Computed values

An O atom (neighbours Ga at 1.87 Å (which has 4 O), In at 2.09 Å (6 O), In at 2.12 Å (5 O)) in amorphous InGaZnO4 of low density (4.75 g/cm³) (defect-free, quenched sample 5, 1 eV broadening, energy scale calibrated to ZnO's measured peak) was studied in r2SCAN with a full core hole (remark: such values missed their lab check; a learned potential made the glass), where its O K-edge XANES onset energy at σ = 0.25 Mb equals 531.57 eV, its center of gravity of the O K-edge absorption from 528 to 548 eV equals 538.48 eV, its position of the 1st of 3 absorption peaks at the O K edge equals 533.2 eV, its position of the 2nd of 3 oxygen K-edge absorption peaks equals 536.2 eV and its hν at O K-edge XAS peak 3 of 3 equals 538.1 eV.